Computed values

Calculations on intragranular diffusion of In in bulk Rh with r2SCAN meta-GGA (remark: this method missed its lab check) yield a migration barrier of the pair of substitutional In and a vacancy on Rh sites of 1.88 eV.